{"compound": "amorphous oxide with a metal composition of In:Ga:Zn = 3:2:1", "system": "O atom (bonded to 2 In and 1 Ga; 3.57 Å from the defect) at an O vacancy (charge +2; the missing O was bonded to 2 In and 1 Ga; nearest metals Ga at 2.1 Å, In at 2.4 Å, In at 2.4 Å, In at 3.5 Å and Ga at 3.7 Å)", "method": "LAK on r2SCAN geometries", "remark": "such values missed their lab check; a learned potential made the glass", "quadrupole coupling C_Q of ¹⁷O [MHz]": 2.70}
{"compound": "amorphous oxide with a metal composition of In:Ga:Zn = 1:4:1", "system": "O atom (bonded to 1 In, 1 Ga and 1 Zn; 3.86 Å from the defect) at an O vacancy (charge +2; the missing O was bonded to 3 Ga; nearest metals Ga at 1.7 Å, Ga at 2.3 Å, Ga at 2.3 Å, Ga at 3.4 Å and Ga at 3.6 Å)", "method": "DFT-r2SCAN", "remark": "such values missed their lab check; a learned potential made the glass", "quadrupole coupling C_Q of ¹⁷O [MHz]": 5.32, "field-gradient asymmetry η": 0.28}
{"compound": "a-InGaO (In:Ga = 1:2)", "system": "O atom (bonded to 2 In and 2 Ga at 1.82 to 2.29 Å), quenched structure 6, no defects", "method": "HSE06 on r2SCAN geometries", "remark": "such values missed their lab check; a learned potential made the glass", "quadrupole coupling C_Q of ¹⁷O [MHz]": -2.52}
{"compound": "amorphous Ga-Zn oxide (Ga:Zn = 5:1)", "system": "O atom (bonded to 3 Ga; 2.87 Å from the defect) at interstitial H (charge +1; as a hydroxyl; nearest metals Ga at 2.5 Å, Ga at 2.6 Å, Ga at 3.1 Å, Ga at 3.4 Å and Ga at 3.5 Å)", "method": "LAK on r2SCAN geometries", "remark": "such values missed their lab check; a learned potential made the glass", "quadrupole coupling C_Q of ¹⁷O [MHz]": 5.12}
{"compound": "a-InGaO (In:Ga = 1:5)", "system": "O atom (bonded to 1 In and 2 Ga; 3.93 Å from the defect) at an O vacancy (charge +2; the missing O was bonded to 3 Ga; nearest metals Ga at 2.2 Å, Ga at 2.3 Å, Ga at 2.3 Å, Ga at 3.4 Å and In at 3.4 Å)", "method": "DFT-r2SCAN", "remark": "such values missed their lab check; a learned potential made the glass", "quadrupole coupling C_Q of ¹⁷O [MHz]": 4.76, "field-gradient asymmetry η": 0.40}
{"compound": "a-InGaZnO4 (cooling rate 270 K/ps)", "system": "O atom (bonded to 1 Ga and 2 Zn; 3.64 Å from the defect) at interstitial H (charge -1; as a hydroxyl; nearest metals Zn at 2.3 Å, Zn at 2.4 Å, In at 3.0 Å, Ga at 3.0 Å and In at 3.0 Å)", "method": "DFT-r2SCAN", "remark": "such values missed their lab check; a learned potential made the glass; metals trap two of the electrons, and in HSE06 such forms are almost never as stable as charge +1", "quadrupole coupling C_Q of ¹⁷O [MHz]": 5.01, "field-gradient asymmetry η": 0.75}
{"compound": "a-GaZnO (Ga:Zn = 1:1)", "system": "O atom (bonded to 2 Ga and 1 Zn; 3.69 Å from the defect) at interstitial H (charge +1; as a hydroxyl; nearest metals Ga at 2.4 Å, Zn at 2.4 Å, Ga at 2.7 Å, Ga at 2.7 Å and Zn at 2.9 Å)", "method": "LAK on r2SCAN geometries", "remark": "such values missed their lab check; a learned potential made the glass; includes a lasting rearrangement of the glass", "quadrupole coupling C_Q of ¹⁷O [MHz]": 5.39}
{"compound": "a-InZnO (In:Zn = 1:3)", "system": "O atom (bonded to 2 In and 1 Zn; 2.60 Å from the defect) at an O vacancy holding one H (charge +1; as H on metal; the missing O was bonded to 3 In and 1 Zn; nearest metals In at 2.0 Å, In at 2.3 Å, Zn at 2.6 Å, In at 2.7 Å and In at 3.6 Å)", "method": "DFT-r2SCAN", "remark": "such values missed their lab check; a learned potential made the glass", "quadrupole coupling C_Q of ¹⁷O [MHz]": -3.03, "field-gradient asymmetry η": 0.79}
{"compound": "amorphous In-Zn oxide (In:Zn = 1:5)", "system": "O atom (of a hydroxyl; neighbours Zn at 1.94 Å (which has 4 O), Zn at 2.03 Å (4 O), Zn at 2.26 Å (4 O); H at 0.983 Å; 0.98 Å from the defect) at interstitial H (charge +1; as a hydroxyl; nearest metals Zn at 2.2 Å, Zn at 2.4 Å, Zn at 2.4 Å, Zn at 2.7 Å and In at 2.7 Å)", "method": "LAK on r2SCAN geometries", "remark": "such values missed their lab check; a learned potential made the glass; includes a lasting rearrangement of the glass; the sign means little, as η is near 1", "quadrupole coupling C_Q of ¹⁷O [MHz]": -4.61, "field-gradient asymmetry η": 0.99}
{"compound": "a-GaZnO (Ga:Zn = 2:1)", "system": "O atom (neighbours Ga at 1.89 Å (which has 5 O), Zn at 1.91 Å (4 O), Ga at 1.92 Å (5 O); 3.2 Å from the defect) at interstitial H (charge -1; as H on metal; nearest metals Ga at 1.6 Å, Zn at 1.8 Å, Ga at 3.0 Å, Ga at 3.1 Å and Ga at 3.2 Å)", "method": "HSE06 on r2SCAN geometries", "remark": "such values missed their lab check; a learned potential made the glass; usually not the lowest form at this charge; includes a lasting rearrangement of the glass", "quadrupole coupling C_Q of ¹⁷O [MHz]": 4.63, "field-gradient asymmetry η": 0.24}
{"compound": "amorphous oxide with a metal composition of In:Ga:Zn = 3:1:1", "system": "O atom (bonded to 3 In; 3.86 Å from the defect) at interstitial H (charge +1; as a hydroxyl; nearest metals In at 2.5 Å, Ga at 2.6 Å, In at 2.7 Å, In at 2.7 Å and In at 2.7 Å)", "method": "HSE06 on r2SCAN geometries", "remark": "such values missed their lab check; a learned potential made the glass", "quadrupole coupling C_Q of ¹⁷O [MHz]": 5.69}
{"compound": "Ga2O3 with an amorphous structure", "system": "O atom (bonded to 3 Ga; 2.91 Å from the defect) at interstitial H (charge +1; as a hydroxyl; nearest metals Ga at 2.4 Å, Ga at 2.5 Å, Ga at 3.0 Å, Ga at 3.1 Å and Ga at 3.2 Å)", "method": "HSE06 on r2SCAN geometries", "remark": "such values missed their lab check; a learned potential made the glass", "quadrupole coupling C_Q of ¹⁷O [MHz]": 6.09}